Calculated properties

non-crystalline InGaZnO$_{4}$ formed by cooling at 270 kelvin per picosecond, O atom (bonded to 1 Ga and 3 Zn; 2.93 Å from the defect) at an O vacancy (charge 0; the missing O was bonded to 2 Ga and 1 Zn; nearest metals Zn at 1.6 Å, Ga at 1.8 Å, Ga at 1.8 Å, Zn at 3.2 Å and In at 3.4 Å); r2SCAN meta-GGA (remark: not checked against measurements; a learned potential made the glass; with the core hole its sign may differ); initial-state O 1s core-level binding energy shift relative to the O average in the defect-free film -0.14 eV; initial-state oxygen 1s core-electron binding energy minus that of the same atom without the defect 0.15 eV